CaSe in R3m / r2SCAN+rVV10 / conduction-band density-of-states effective mass: 1.5 m0 / electron effective density of states (Nc) at room temperature: 4.4e+19 cm^-3 / energy separation between the two lowest conduction bands: 1.53 eV / hole mass: 0.59 m0 / valence-band density-of-states effective mass: 2.1 m0 / 300 K effective density of valence-band states NV: 7.5e+19 cm^-3
rhombohedral BiI3 / r2SCAN+rVV10 / conduction-band density-of-states effective mass: 1.7 m0 / electron effective density of states (Nc) at room temperature: 5.7e+19 cm^-3 / energy separation between the two lowest conduction bands: 0.08 eV / hole mass: 1.9 m0 / valence-band density-of-states effective mass: 6.4 m0 / 300 K effective density of valence-band states NV: 4.1e+20 cm^-3
Na2Fe(HPO3)2 in Pnma / r2SCAN+U / conduction-band density-of-states effective mass: 15 m0 / electron effective density of states (Nc) at room temperature: 1.5e+21 cm^-3 / energy distance to the next-lowest conduction band with the same spin orientation: 0.00 eV / valence-band density-of-states effective mass: 25 m0 / 300 K effective density of valence-band states NV: 3.2e+21 cm^-3 / spacing between the uppermost valence band and the next one of like spin: 0.00 eV
C12H14N2O3S3 in P-1 / r2SCAN+rVV10 / conduction-band density-of-states effective mass: 4.2 m0 / electron effective density of states (Nc) at room temperature: 2.1e+20 cm^-3 / energy separation between the two lowest conduction bands: 0.13 eV / hole mass: 4.1 m0 / valence-band density-of-states effective mass: 3.9 m0 / 300 K effective density of valence-band states NV: 2e+20 cm^-3
KMnAsCl6 in P312 / r2SCAN+U+rVV10 / conduction-band density-of-states effective mass: 2.5 m0 / electron effective density of states (Nc) at room temperature: 1e+20 cm^-3 / energy distance to the next-lowest conduction band with the same spin orientation: 0.03 eV / hole mass: 26 m0 / valence-band density-of-states effective mass: 19 m0 / 300 K effective density of valence-band states NV: 2e+21 cm^-3
Pb2Cu3B4O11 in P2/c / r2SCAN / conduction-band density-of-states effective mass: 13 m0 / electron effective density of states (Nc) at room temperature: 1.2e+21 cm^-3 / energy distance to the next-lowest conduction band with the same spin orientation: 0.00 eV / hole mass: 16 m0 / valence-band density-of-states effective mass: 11 m0 / 300 K effective density of valence-band states NV: 8.7e+20 cm^-3
BaYb(CN2)Cl2 in Cm / r2SCAN / conduction-band density-of-states effective mass: 0.84 m0 / electron effective density of states (Nc) at room temperature: 1.9e+19 cm^-3 / energy separation between the two lowest conduction bands: 0.28 eV / valence-band density-of-states effective mass: 45 m0 / 300 K effective density of valence-band states NV: 7.5e+21 cm^-3 / energy separation between the two highest valence bands: 0.01 eV
Ba3P2S8 in P-3m1 / r2SCAN+rVV10 / conduction-band density-of-states effective mass: 0.50 m0 / electron effective density of states (Nc) at room temperature: 8.9e+18 cm^-3 / energy separation between the two lowest conduction bands: 0.43 eV / hole mass: 0.79 m0 / valence-band density-of-states effective mass: 1.6 m0 / 300 K effective density of valence-band states NV: 5.2e+19 cm^-3